crystal & symmetry & system & measured & method & result \\
\hline
B20 MnGe & - & - & saturation moment per atom 0.95 μB (B20, in a saturating field, 5 K, approximate; field-induced technical saturation above about 13 T, helimagnet, magnetization curves) & PBE & net moment 1.00 μB/atom \\
VMn2Si & Fm-3m & - & - & MACE-MPA-0 (machine-learned potential) & energy of formation -0.55 eV/atom \\
FePd$_{3}$PtNi$_{3}$ & P$\bar{4}$m2 & at the lattice parameters of FeCo$_{3}$PtNi$_{3}$ & - & PBE & net moment 0.71 μB/atom \\
LiCaMg$_{2}$ & P4/mmm & +2.4% biaxial strain parallel to (001) & - & MACE-MPA-0 (machine-learned potential) & volume 26.3 Å³/atom \\